Simulation summary

| compound | space group | system | method | formation energy [eV] |
|---|---|---|---|---|
| AlVCo2 | Fm-3m | neutral Vac_Co defect, Co-rich conditions | r²SCAN | 1.99 |
| IrLaO5 | P-1 | neutral V_O defect, Wyckoff 2i, x = 0.26, y = 0.71, z = 0.96, oxygen-rich growth | r²SCAN | 0.18 |